{"formula": "CdSn₃O₄", "sg": "P4mm", "xc": "DFT (LDA)", "CBM effective mass [m₀]": 0.94}
{"formula": "InGa₅P₆", "sg": "Cm", "xc": "PBE+rVV10L", "CBM effective mass [m₀]": 0.09}
{"formula": "SrHfO₂F₂", "sg": "R3m", "xc": "DFT-PBE", "CBM effective mass [m₀]": 1.78}
{"formula": "HfZr3O8", "sg": "Amm2", "case": "-1% biaxial strain in the (001) plane", "xc": "DFT-PBE", "CBM effective mass [m₀]": 0.88}
{"formula": "Ga₃AlP₄", "sg": "Cm", "xc": "DFT-r2SCAN", "remark": "doubtful", "CBM effective mass [m₀]": 0.33}
{"formula": "yttrium(III) selenide", "sg": "Pnma", "case": "+2% biaxial strain in the (001) plane, other dimensions held", "xc": "rev-vdW-DF2", "CBM effective mass [m₀]": 0.45}
{"formula": "gallium nitride", "sg": "P6₃/mmc", "xc": "DFT (LDA)", "CBM effective mass [m₀]": 0.18, "lab value": "GaN (P63mc): electron mass = 0.2 m_e"}
{"formula": "ScH₂F", "sg": "P4/mmm", "xc": "AM05", "CBM effective mass [m₀]": 1.00}
{"formula": "ZnSn2GeO4", "sg": "Cm", "case": "at 8 GPa", "xc": "SCAN", "CBM effective mass [m₀]": 0.59}
{"formula": "Ge3Si3N8", "sg": "C2", "case": "+0.5% uniaxial strain along [100]", "xc": "GLLB-SC", "CBM effective mass [m₀]": 0.33}
{"formula": "InGaAl₂S₅O", "sg": "P1", "case": "-1.5% biaxial strain in the (001) plane", "xc": "DFT-r2SCAN", "remark": "doubtful", "CBM effective mass [m₀]": 0.61}
{"formula": "AlGe₂TaO₆", "sg": "Fm-3m", "case": "at 7.5 GPa", "xc": "DFT-PBE", "CBM effective mass [m₀]": 0.27}
{"formula": "Sc₂InAlN₄", "sg": "R-3m", "xc": "SCAN", "CBM effective mass [m₀]": 0.54}
{"formula": "Ge₂Y₂Te₅", "sg": "P-3m1", "xc": "SCAN", "CBM effective mass [m₀]": 0.70}
{"formula": "Zr₂HfGeO₈", "sg": "Cm", "case": "on the lattice of Zr2TiGeO8", "xc": "DFT-r2SCAN", "CBM effective mass [m₀]": 0.99}
{"formula": "Sc₂Se₂Te", "case": "ultrathin sheet, +2.4% biaxial strain in its plane", "xc": "DFT-r2SCAN", "CBM effective mass [m₀]": 1.05}